* α-cristobalite SiO2(101) with 4.9 single silanols per nm², band of the Si-O stretch of OH bonded to Si (mixed with the bend of OH bonded to Si; motion of the slab's own bonds; 5 modes per cell) at the reacting site before the step O-H* + Ru(EtCp)(dmpd) → O-Ru(EtCp)* + Hdmpd (dmpd = 2,4-dimethylpentadienyl), 1.6 nm² cell: r²SCAN+rVV10 (remark: such values missed their lab check in r2SCAN+rVV10) harmonic wavenumber of the band's lowest mode 891 cm-1, harmonic wavenumber of the band's highest mode 957 cm-1
* NH2/NH-terminated β-Si3N4(0001) (6.0 NH2 nm⁻², 6.0 NH nm⁻²), band of the Si-N stretch of NH2 bonded to Hf and Si (4 modes per cell) at the reacting site before the step N-H* + N-HfCl3* → (N)2HfCl2* + HCl (earlier: HfCl4 binds at N-H and loses Cl as HCl), in-plane cell area of 1.5 nm²: r²SCAN+rVV10 (remark: such values missed their lab check in r2SCAN+rVV10) harmonic wavenumber of the band's lowest mode 770 cm-1, harmonic wavenumber of the band's highest mode 841 cm-1, harmonic wavenumber (as seen by a field normal to the surface) 829 cm-1, harmonic wavenumber (as seen by a field parallel to the surface) 795 cm-1
* Ge(100)-(2×1), with one SH and one H on each dimer, and every SH on the same side of the row, band of the antisymmetric C-H stretch of CH3 bonded to N (the higher in wavenumber of 2 such; 3 modes per cell) at the reacting site after the step S-H* + Hf(NMe2)4 → S-Hf(NMe2)3* + HNMe2, 1.3 nm² cell: r²SCAN+rVV10 (remark: the product may have lower forms) harmonic wavenumber of the band's lowest mode 3082 cm-1, harmonic wavenumber of the band's highest mode 3086 cm-1
* Si(110) covered with hydrogen except at the reacting site, band of the bend of GeH bonded to Ge and two Si (2 modes per cell) at the reacting site before the step Br* + H* → HBr(g) (at two bonded surface atoms (Ge-Br and Ge-H)), in-plane cell area of 1.3 nm²: r²SCAN+rVV10 harmonic wavenumber of the band's lowest mode 563 cm-1, harmonic wavenumber of the band's highest mode 583 cm-1
* pristine Ru(0001), band of the antisymmetric deformation of CH3 bonded to Ru and Si (mixed with the antisymmetric deformation of CH3 bonded to Si; the higher in wavenumber of 2 such; 2 modes per cell) at the reacting site before the step SiMe3* → SiMe2* + Me* (earlier: SiMe3(NMe2) dissociates at its bond to NMe2), in-plane cell area of 1.0 nm²: r²SCAN+rVV10 (remark: such values missed their lab check in r2SCAN+rVV10) harmonic wavenumber of the band's lowest mode 1421 cm-1, harmonic wavenumber of the band's highest mode 1433 cm-1
* bare TiN(100), band of the antisymmetric deformation of CH3 bonded to Si (6 modes per cell) at the reacting site after the step SiMe3Cl → SiMe3* + Cl*, in-plane cell area of 1.2 nm²: r²SCAN+rVV10 (remark: such values missed their lab check in r2SCAN+rVV10; the product may have lower forms) harmonic wavenumber of the band's lowest mode 1406 cm-1, harmonic wavenumber of the band's highest mode 1467 cm-1
* HfO2(-111) (monoclinic, hydroxylated, terminal OH 2.3/nm², bridging OH 2.3/nm²), band of the skeletal bend at S bonded to C and three O (mixed with the bend of OH bonded to two Hf; the higher in wavenumber of 2 such; 4 modes per cell) at the reacting site after the step OH* + MeSO3H → O3SMe* + H2O, in-plane cell area of 1.3 nm²: r²SCAN+rVV10 (remark: such values missed their lab check in r2SCAN+rVV10; the product may have lower forms) harmonic wavenumber of the band's lowest mode 505 cm-1, harmonic wavenumber of the band's highest mode 570 cm-1, harmonic wavenumber (as seen by a field normal to the surface) 568 cm-1, harmonic wavenumber (as seen by a field parallel to the surface) 517 cm-1
* pristine Mo(110), band of the bend of CH bonded to two C and Mo (the 6th highest in wavenumber of 6 such; 2 modes per cell) at the reacting site after the step aniline → NHPh* + H* (aniline dissociates at a bond to H), in-plane cell area of 1.1 nm²: r²SCAN+rVV10 (remark: such values missed their lab check in r2SCAN+rVV10; the product may have lower forms) harmonic wavenumber of the band's lowest mode 678 cm-1, harmonic wavenumber of the band's highest mode 699 cm-1